Compound, Symmetry, Case, Method, Remark, Result
Ag2Zn3F8, C2/m, "Li on Zn's site, site 2a at 0 0 0", HSE, further charges may be stable, acceptor ionization energy (0/1-) 0.86 eV; acceptor level (0/1-) below Ec 2.74 eV
PtSi3As2, P1, "S on As's site, site 1a at 0.94 0.56 0.59", DD-RSH-CAM, further charges may be stable, donor level (1+/0) above Ev 0.54 eV; donor ionization energy (1+/0) 0.00 eV